According to r2SCAN+rVV10, polar orthorhombic (Pca21) ZrO2 with Ge on 6.25% of the cation sites (clamped to the polar phase's (001) plane at -2% biaxial strain, in its own lowest orientation, one quasi-random Zr30Ge2O64 cell) has a mean atomic charge of Ge from Bader analysis of 2.51 e, a mean atomic charge of Zr from Bader analysis of 2.69 e and a mean atomic charge of O from Bader analysis of -1.34 e.